Computed values

formula & symmetry & system & functional & remark & result \\
\hline
Na$_{16}$SbSe$_{15}$ & P3m1 & - & HSE06 hybrid DFT & - & calculated widest gap near the Fermi level 0.325 eV; calculated gap between filled and empty levels 0.000 eV; largest spin moment on one atom 0.440 μB \\
Mg$_2$CdZn$_5$O$_8$ & P3m1 & - & DFT-LDA & - & calculated widest gap near the Fermi level 0.319 eV; calculated gap between filled and empty levels 0.319 eV \\
SnPt$_2$S$_2$Se$_4$ & Cm & neutral Se monovacancy (VSe) (site 1 of 4), simulation box of 36 atoms & BEEF-vdW & - & calculated widest gap near the Fermi level 0.510 eV; calculated gap between filled and empty levels 0.169 eV \\
K$_4$AgAuP$_2$ & C2/m & - & B1WC & - & calculated widest gap near the Fermi level 1.778 eV; calculated gap between filled and empty levels 1.778 eV \\
InGaPAs & P$\bar{4}$m2 & substitutional Sb impurity at the P site (SbP) (next to 4 In), 1 out of 8 & TASK & - & calculated widest gap near the Fermi level 1.255 eV; calculated gap between filled and empty levels 1.255 eV \\
Zr$_3$SiO$_8$ & I$\bar{4}$2m & substitutional F impurity at the O site (FO) (4-fold site), 1 out of 32 & HSE06 hybrid DFT & - & calculated widest gap near the Fermi level 4.636 eV; calculated gap between filled and empty levels 0.901 eV; net spin moment of the cell 1 μB; largest spin moment on one atom 0.473 μB \\
MgCr$_2$Te$_4$ & Fd$\bar{3}$m & neutral Mg-on-Cr antisite defect (MgCr), simulation box of 28 atoms & HSE06 hybrid DFT & doubtful: the moment doesn't fit the electron count, so bands are partly filled on this k-mesh & calculated widest gap near the Fermi level 0.490 eV; calculated gap between filled and empty levels 0.000 eV; net spin moment of the cell 20.5 μB; largest spin moment on one atom 3.354 μB \\
Mg$_3$BN$_3$ & P4/mmm & - & HISS & - & calculated widest gap near the Fermi level 2.034 eV; calculated gap between filled and empty levels 2.034 eV \\
Mn$_3$O$_4$ & I4$_1$/a & neutral Mn monovacancy (VMn) (site 2 of 2), simulation box of 28 atoms & B3PW91 & - & calculated widest gap near the Fermi level 2.297 eV; calculated gap between filled and empty levels 2.297 eV; net spin moment of the cell 5 μB; largest spin moment on one atom 4.468 μB \\
Sc$_2$V$_2$O$_7$ & C2/m & substitutional S impurity at the O site (S$_{O}$) (2-fold site), 3.57% S doping & HSE06 hybrid DFT & doubtful: the cell isn't fully relaxed & calculated widest gap near the Fermi level 2.161 eV; calculated gap between filled and empty levels 2.161 eV; net spin moment of the cell 8 μB; largest spin moment on one atom 1.512 μB \\
MgZn$_2$S$_3$ & P6$_3$mc & - & TASK & - & calculated widest gap near the Fermi level 4.153 eV; calculated gap between filled and empty levels 4.153 eV \\
Cs$_4$HClBr$_2$ & P2/m & substitutional Te impurity at the Cl site (TeCl), 1 out of 4 & HSEsol & - & calculated widest gap near the Fermi level 3.295 eV; calculated gap between filled and empty levels 0.783 eV; net spin moment of the cell 1 μB; largest spin moment on one atom 0.780 μB \\